Calculated properties

crystal; space group; system; method; remark; result
Si3C5; P-43m; -; r2SCAN+rVV10; -; bulk modulus 254 GPa
NaNi2AlO6; Pmm2; -; r2SCAN+U+rVV10; -; bulk modulus 72 GPa
lutetium(III) telluride; C2/m; -; r2SCAN+D4; -; volume 33.1 Å³/atom
rock-salt calcium selenide; Fm-3m; -; TDDFT on the F centre (PBE0, in an embedded cluster); -; "mean energy of the F centre's absorption band by TDDFT 2.53 eV; photon energy of the lowest part of the F centre's band by TDDFT 2.53 eV; splitting of the F centre's band by TDDFT 0.00 eV"
TiNiGe; Pnma; (112) surface, no spin; r2SCAN; -; surface energy 2.04 J/m2
Sc3TaN4; Cmmm; -; r2SCAN+rVV10; -; formation energy -2.08 eV/atom
GaAl6Sb7; P63; -; HSE06 with spin-orbit coupling; -; "excess of the least direct gap over the band gap by HSE06 with spin-orbit coupling 0.00 eV; narrowing of HSE06's band gap by spin-orbit coupling 0.24 eV"
CoCu4Ge; P21/m; treated as non-magnetic; r2SCAN; -; "density 9.20 g/cm³; cohesive energy 3.96 eV/atom; states at Fermi level 0.483 per eV per atom"
sodium orthotantalate; I-43m; -; r2SCAN; -; formation energy -2.52 eV/atom
Rb8PtTe3; Pm-3m; -; HSE06+D3; -; volume 45.5 Å³/atom
Ag6Be3SnMoSiTe12; Cm; -; r2SCAN+rVV10; the magnetic order is undecided; net magnetic moment 0.08 μB/atom
Ti2V3C4; C2/m; hydrogen interstitial defect (H_{i}); r2SCAN; -; "binding energy of one added H atom 0.54 eV; volume that one added H atom takes up 0.3 Å³; change of the cell's net moment with one H atom added 0.00 μB"